Re₄Y₂Si₂BC (C2/m); RPBE; energy of formation: -0.47 eV per atom